First-principles data

clean anatase-TiO2(101) slab, surface O atom (bonded to 2 Ti, and to Si of the adsorbate; 0.2 Å above the adsorbate-free surface's top heavy atom) beside the adsorbed product of the step SiMe3(NMe2) → SiMe3* + NMe2*, coverage 0.86 per nm² by r2SCAN+rVV10 (remark: the product may have lower forms) → shortest O–Ti bond 2.03 Å, longest O–Ti bond length 2.06 Å, O–Si bond length to the adsorbate 1.68 Å
(111)-oriented TiN with O on every N site of the next growth layer and H attached to one of every three such O atoms, surface O atom (bonded to 3 Ti, and to In of the adsorbate; level with the adsorbate-free surface's top heavy atom) beside intact adsorbed InMe3, coverage 1.08 per nm² by r2SCAN+rVV10 (remark: an idealized termination) → shortest O–Ti bond 2.02 Å, longest O–Ti bond length 2.03 Å, O–In bond length to the adsorbate 2.34 Å